{"compound": "ZnSe(100)/BaMg2Sb2(0001) interface", "method": "r²SCAN+rVV10", "ideal work of separation [J m-2]": 0.85, "shortest distance across the interface [Å]": 2.58, "interfacial dipole shift [eV]": 0.68}
{"compound": "Mo in place of Ti at the interface of TiSi(010) on Si(110)", "system": "1.59×10¹⁴ per cm²", "method": "DFT-HSE06", "remark": "the contact is strongly strained; an idealized interface; the same calculation in r2SCAN failed its lab check", "energy at the Ti site in the second atomic layer of TiSi relative to the main interface site [eV]": 0.00, "relative energy ΔE at the substitutional Ti site in the third atomic layer of TiSi (main interface site taken as zero) [eV]": 0.17, "substitutional impurity energy on the titanium site in the bulk region of TiSi, referenced to the principal interface site [eV]": 0.38}
{"compound": "Fm-3m PbS(110) on P2/c InTaO4(110)", "method": "r²SCAN+rVV10 with HSE06 band edges", "valence band offset (film relative to the substrate) [eV]": 3.17}
{"compound": "Ba0.5Sr0.5Hf0.75Ti0.25O3/KTaO3 on KTaO3(001)", "method": "a dielectric-dependent hybrid with spin–orbit coupling", "remark": "this method failed a lab check: barrier for electrons", "conduction band offset (second layer relative to the first layer) [eV]": -0.787}
{"compound": "TbAs(100)/Dy2O3(110) interface", "method": "r²SCAN+rVV10", "shortest distance across the interface [Å]": 2.16, "interfacial dipole shift [eV]": 1.92}
{"compound": "AlN(000-1) covered by RhPb2", "method": "DFT-r2SCAN", "γ_int [J m-2]": 2.04}
{"compound": "cubic La2O3(110) deposited on Ge(110)", "method": "r²SCAN+rVV10 with HSE06 band edges", "valence band offset (film relative to the substrate) [eV]": -3.05, "conduction band offset (film relative to the substrate) [eV]": 1.19}
{"compound": "amorphous La0.9Si0.1O1.55 on a 4H-SiC substrate", "method": "dielectric-dependent PBE0", "remark": "a learned potential made the glass", "theoretical E_g,ins [eV]": 5.438}